First-principles data

Within DFT (PBEsol), a neutral vacant magnesium site (VMg) (next to 2 La, 8 Mg and 2 Zn) in orthorhombic LaMg4Zn (space group No. 51) (24-atom host supercell) is found to have a density of states within about 0.4 eV of the Fermi level of 0.653 states/eV per atom.
Within DFT (PBEsol), an iron atom occupying a cobalt lattice site (FeCo) in tetragonal Al2CoMnRh2Ti2 (space group No. 115) (sublattice concentration 1/4) (remark: doubtful: the average over energy may be far from the value at the Fermi level itself, and can even change the other way) is found to have a density of states within about 0.4 eV of the Fermi level of 0.703 states/eV per atom.
A neutral aluminum-on-yttrium antisite (AlY) in rhombohedral Al2GaNi4Y (space group No. 166) (32-atom host supercell) was studied in DFT (r2SCAN) (remark: doubtful: the average over energy may be far from the value at the Fermi level itself, and can even change the other way), where its density of states within about 0.4 eV of the Fermi level equals 0.462 states/eV per atom.
Within r2SCAN+rVV10, Pb substituting for Co in B2 TiCo (space group Pm-3m) (1 in 16) is found to have a density of states within about 0.4 eV of the Fermi level of 0.707 states/eV per atom, a spin polarisation near the Fermi level of 59.76 %, a net spin moment of the cell of 15.07 μB and a largest spin moment on one atom of 1.533 μB.
Within hybrid DFT (HSE06), a neutral Au vacancy in Sc4AuAg2In (space group R-3m) (32-atom cell) is found to have a density of states within about 0.4 eV of the Fermi level of 0.567 states/eV per atom.
Ba4La4Sb3As (space group Amm2) was studied in HSEsol, where its density of states within about 0.4 eV of the Fermi level equals 0.793 states/eV per atom and its energy of mixing from BaLaSb and BaLaAs in the I4/mmm structure equals 5.610 meV/atom.
A tin atom occupying a gallium lattice site (SnGa) (9-fold site) in hexagonal Co2Ga4Hf3 (space group No. 174) (Sn doping level: 12.5%) was studied in DFT (PBEsol), where its density of states within about 0.4 eV of the Fermi level equals 0.460 states/eV per atom.
rhombohedral CHf3N2Zr (space group No. 160) was studied in hybrid DFT (HSE06), where its density of states within about 0.4 eV of the Fermi level equals 0.382 states/eV per atom.
Within DFT (r2SCAN), Ge substituting for Si in YCo2Si2 (space group I4/mmm) (10% Ge) is found to have a density of states within about 0.4 eV of the Fermi level of 0.541 states/eV per atom.
Within DFT (PBEsol), a nitrogen atom occupying an oxygen lattice site (NO) (site 3 of 8) in monoclinic NbO8Ti3 (space group No. 8) (sublattice concentration 1/24) is found to have a density of states within about 0.4 eV of the Fermi level of 0.385 states/eV per atom.
Within SCAN, rhombohedral BiFe2LaO6 (space group No. 155) is found to have a density of states within about 0.4 eV of the Fermi level of 0.196 states/eV per atom, a spin polarisation near the Fermi level of -35.16 % and a largest spin moment on one atom of 4.153 μB.
Zr substituting for Mo (site 1 of 3) in WMo5N6 (space group R32) (1 in 20) was studied in hybrid DFT (HSE06) (remark: doubtful: the cell isn't fully relaxed), where its density of states within about 0.4 eV of the Fermi level equals 0.422 states/eV per atom.